ZrPtGe in F-43m
functional: DFT-PBEsol
bulk modulus B: 159 GPa

Cd2MgS3 in P6_3mc, -1% biaxial strain parallel to (10-10)
functional: DFT-PBE
directional harmonic mean hole mass ⟨1/m_h*⟩⁻¹: 0.469 m_e
energy difference ΔE with respect to the unstrained lattice: 1.392 meV per atom
mean in-plane normal stress in the tension-positive convention: -0.776 GPa

In3Sb in Pmm2, -1.2% biaxial strain parallel to (100)
functional: DFT (LDA)
remark: doubtful
electronic density of states near the Fermi level (within about 0.2 eV): 0.488 states/eV per atom
mean magnitude of the group velocity on the Fermi surface: 7.957 10⁵ m/s
energy difference ΔE with respect to the unstrained lattice: 2.467 meV per atom

Ge2SnSiO8 in Immm, -0.8% biaxial strain parallel to (010)
functional: rigid-ion Morse (force field)
energy difference ΔE with respect to the unstrained lattice: 2.230 meV per atom
mean in-plane normal stress in the tension-positive convention: -4.611 GPa